crystal  space group  case  method  density of states within about 0.4 eV of the Fermi level [states/eV per atom]
WPt14Pd  P4/mmm  neutral Pt vacancy (site 5 of 5), 32-atom cell  DFT (PBEsol)  1.167